| formula | symmetry | method | G-modulus [GPa] | Young modulus [GPa] | experimental value |
|---|---|---|---|---|---|
| Cu₂ZnTi₂Ta₂O₁₂ | No. 16 | r2SCAN+U | 110 | 284 | - |
| LaTiSbO6 | P6322 | r2SCAN+U | 50 | 134 | - |
| MgHf3N4 | P63/mmc | DFT (r2SCAN) | 167 | 403 | - |
| ScIn₁₇N₁₈ | No. 160 | r2SCAN+rVV10 | 54 | 145 | - |
| thiospinel CoFe₂S₄ | - | DFT (r2SCAN) | 40 | 98 | - |
| Rb₇BaHfNb₇O₂₄ | No. 160 | DFT (r2SCAN) | 60 | 154 | - |
| GeSi₃ | No. 160 | r2SCAN+rVV10 | 66 | 160 | - |
| Sc₂SbTe | No. 123 | r2SCAN+rVV10 | 43 | 107 | - |
| Al₅Se₈ | No. 166 | r2SCAN+rVV10 | 24 | 64 | - |
| ScAlN2 | P3m1 | DFT (r2SCAN) | 105 | 266 | - |
| Tb₄Ga₂O₉ | No. 14 | DFT (r2SCAN) | 66 | 167 | - |
| Mg₂InGa₄ | No. 139 | DFT (r2SCAN) | 28 | 72 | - |
| LiNbGa₂ | No. 123 | DFT (PBEsol) | 77 | 188 | - |
| LuCu2O4 | I41/a | r2SCAN+U | 77 | 202 | - |
| CaTiTa2V2Co2Ru3Sb6 | P3m1 | DFT (PBEsol) | 56 | 146 | - |
| MgGe₂Te₂ | No. 164 | r2SCAN+rVV10 | 21 | 55 | - |
| TbIr₄B₄ | No. 86 | r2SCAN+rVV10 | 65 | 180 | - |
| wurtzite GaAs | - | r2SCAN+rVV10 | 47 | 117 | GaAs (F-43m): shear modulus = 48.7 GPa, Young's modulus = 118 GPa |
| DySi3O | R-3m | r2SCAN+rVV10 | 68 | 168 | - |
| Y₃Zr₉Pt₉Au₃Sb₁₆ | No. 160 | DFT (r2SCAN) | 42 | 107 | - |
| CdZnSb₂ | No. 14 | DFT (r2SCAN) | 27 | 69 | - |
| DyInO₃ | No. 148 | DFT (r2SCAN) | 62 | 166 | - |
| Be₃CoS₄ | No. 31 | DFT (r2SCAN) | 55 | 137 | - |
| RaSiO₃ | No. 2 | DFT (r2SCAN) | 27 | 72 | - |
| BiAs | No. 225 | r2SCAN+rVV10 | 49 | 119 | - |
| YOsGe | No. 62 | DFT (r2SCAN) | 54 | 144 | - |
| Cs2NaBiCl6 | Fm-3m | r2SCAN+rVV10 | 13 | 33 | - |
| Ag2InAlTe4 | Pmn21 | DFT (r2SCAN) | 15 | 40 | - |
| HfNb3C3N | P4/mmm | DFT (r2SCAN) | 196 | 477 | - |
| Ba₃Ca₄Ru | No. 12 | DFT (r2SCAN) | 8 | 19 | - |
| AlSiAs | No. 31 | DFT (r2SCAN) | 51 | 127 | - |
| YIn5N6 | P31m | DFT (r2SCAN) | 49 | 130 | - |